DFT results

compound & space group & theory & Sr 4d partial density of states at the Fermi level per eV per Sr atom & Pd 4d partial density of states at the Fermi level per eV per Pd atom & Au 5d partial density of states at the Fermi level per eV per Au atom \\
\hline
SrPdAu11 & C2/m & DFT-r2SCAN & 0.24 & 0.31 & 0.080 \\